DFT results

According to PBEsol, YAuS2 in C2/m (on the lattice of YAuSe2) has an average nearest-neighbor distance ⟨d$_{NN}$⟩ of 2.490 Å and an average distance from the S site to the atoms in its nearest-neighbour shell of 2.372 Å. At the r2SCAN level, NaO$_4$PV in I$\bar{4}$, no. 82 (keeping the NaBVO$_4$ lattice) shows an average nearest-neighbor distance ⟨d$_{NN}$⟩ of 1.667 Å and a ⟨d⟩ from the P site to its 4 NNs of 1.525 Å.